Simulation summary

With r2SCAN+rVV10, we obtain for the reaction O-Si(SiCl3)Cl(OH)* + H2O → O-Si(SiCl3)(OH)2* + HCl (co-reactant's ligand exchange; following O-H* + Si2Cl6 → O-Si(SiCl3)Cl2* + HCl and then O-Si(SiCl3)Cl2* + H2O → O-Si(SiCl3)Cl(OH)* + HCl; the grafted Si is bonded to one O of the surface; SiCl3 = trichlorosilyl) on SiO$_2$(101) (α-cristobalite, 4.9 single silanols/nm²) (lateral cell size 1.63 nm²) (remark: charges from the smooth valence density) a net charge on the reacting Si atom from Bader analysis of the transition state of 2.50 e and a net charge on the reacting Cl atom from Bader analysis of the transition state of -0.72 e. With rev-vdW-DF2, we obtain for Ni(dmap)2 adsorbed on Ni/Si-terminated NiSi(111) precovered with 5.2 Cl per nm² (1.54 nm² cell, dmap: 1-dimethylamino-2-propoxide) (remark: this method missed its lab check on clean surfaces; the layer rearranges into a higher form than its reference, and a lower one may exist; an adsorbed state may be short-lived; the search may have missed a lower arrangement of the layer) a change in adsorption energy relative to the clean surface (positive = weaker binding) of 2.00 eV. With HISS + one-dimensional multiphonon theory with HSE06 coupling, we obtain for Ca on Ga's site next to a vacancy of O in β-Ga2O3 (space group C2/m) (on the O site with 3 Ga neighbours at a mean 1.91 Å and the Ga site with 6 O neighbours at a mean 2.00 Å, net spin 1 μB at charge 0 and 0 μB at charge -1, in a metastable form at charge -1) (remark: one charge is never the lowest (negative U); near or past the s-wave limit, so it only shows fast capture; such values missed their lab check badly, and real capture can be far faster) an electron capture cross section by direct multiphonon emission at 300 K for the defect in charge state 0 of 3.2e-13 cm². With HSE06 hybrid DFT, we obtain for vanadium (V, which isn't a vacancy) on Si's site next to interstitial H in 4H-SiC (space group P63mc) (4H polytype, charge +1, spin 1/2, on the quasi-cubic site of Si, about C1 symmetry, nucleus: V with 1 H at 1.85 Å, 4 C at 1.89 to 2.19 Å and 3 Si at 2.55 to 2.62 Å, part of the defect and with the most spin) (remark: transition-metal guests' couplings missed their lab check; the orbital term is left out, and may be large) a Fermi contact contribution to the ⁵¹V hyperfine coupling of -113 MHz and a dipolar ⁵¹V hyperfine coupling T (A∥ = a$_{iso}$ + 2T) of -89.3 MHz. With HSE06 hybrid DFT, we obtain for vanadium substituting for Zn in ordered ZnSe$_{0.25}$S$_{0.75}$ (space group P-43m) (chemically ordered alloy) a nearest-neighbour V–S distance, charge state +1 of 2.32 Å, an off-center distance of the V dopant, charge state +1 of 0.03 Å, a nearest-neighbour V–S distance, charge state 0 of 2.40 Å and an off-center distance of the V dopant, charge state 0 of 0.17 Å. Calculations on the band of the bend of OH bonded to Al and In (the lower in wavenumber of 2 such; one mode per cell) at the reacting site before the step O-H* + O-AlCl2* → (O)2AlCl* + HCl (earlier: AlCl3 monomer binds at O-H and loses Cl as HCl) on amorphous InGaZnO$_4$ surface model (OH coverage = 6.9 nm⁻²) (A$_{cell}$ = 1.2 nm²) with r2SCAN+rVV10 (remark: not checked against measurements; one small patch, and a learned potential made the glass; other bonds also changed, which the equation doesn't show) yield a surface-normal component of the infrared intensity per cell of 120 km/mol. With optB88-vdW on rev-vdW-DF2 geometries, we obtain for an ordered monolayer of the amine C10H6F17N (R-NH2 → RNH2*, R = 1H,1H,2H,2H-perfluorodecyl) on clean (110) facet of RuAl (remark: this kind of calculation missed its lab check; r2SCAN+rVV10's magnetism here may be an artefact) a coverage Γ of lowest E per molecule (tested at 2.28, 2.66 and 3.19) of 2.28 molecules/nm². With LAK on r2SCAN geometries, we obtain for an O atom (bonded to 1 In, 1 Ga and 1 Zn; 2.98 Å from the defect) at an O vacancy with one H 2.1 Å away (charge -1; as H on metal; the missing O was bonded to 1 Ga and 3 Zn; the metals nearest to the vacant site are Ga at 1.5 Å, Zn at 1.7 Å, Zn at 1.8 Å, Zn at 2.0 Å and Zn at 3.3 Å) in amorphous phase of In-Ga-Zn-O with 1:1:2 cation stoichiometry (remark: such values missed their lab check; a learned potential made the glass; it may ionize in a larger cell; metals trap two of the electrons, and in HSE06 such forms are almost never as stable as charge +1) a ¹⁷O NMR quadrupolar coupling parameter C_Q of 4.11 MHz. Calculations on interstitial H near the a-Al$_2$O$_3$/a-Si$_3$N$_4$ interface (on the a-Si$_3$N$_4$ side, 3.8 Å from interface 2, bonds: 1 N at charge +1, 1 Si at charge -1) with HSE06 hybrid DFT (remark: one site in one model; a metastable level; its rebonding leaves an atom further out short of a bond; the H stays a proton, with its electrons on the stack's own atoms; this method missed its lab check) yield a +1/0 CTL referenced to the VBM of amorphous Si$_3$N$_4$ of 3.26 eV, a depth of the (+1/0) defect level below the conduction band edge of amorphous Si$_3$N$_4$ of 1.18 eV, a +1/0 CTL referenced to the VBM of amorphous Al$_2$O$_3$ of 5.39 eV and a depth of the (+1/0) defect level below the conduction band edge of amorphous Al$_2$O$_3$ of 0.05 eV. With r2SCAN+rVV10, we obtain for the band of the Hf-O stretch of O bonded to two Hf and Ru (the lower in wavenumber of 2 such; one mode per cell) at the reacting site after the step O-H* + RuCp2 → O-Ru(C5H5)* + CpH on hydroxylated (-111) surface of monoclinic HfO$_2$ with 2.3 terminal OH/nm² and 2.3 bridging OH/nm² (A$_{cell}$ = 1.3 nm²) (remark: the product may have lower forms; less sure, as it couples to atoms that were held) a participation of the named motion in the band of 20 %. Calculations on Mn substituting for Te in alpha-tellurium dioxide with DD-RSH-CAM (remark: this method missed its lab check) yield a lowest stable charge state of -2 e. With ωB97X-D3(BJ), we obtain for the TS of the protolysis TiBr$_2$Cl$_2$(g) + HCl(g) → TiBrCl$_3$(g) + HBr(g) (on the singlet potential energy surface) an imaginary frequency magnitude of 475 cm-1 and a Hirshfeld partial charge summed over the first reactant's atoms of -0.04 e.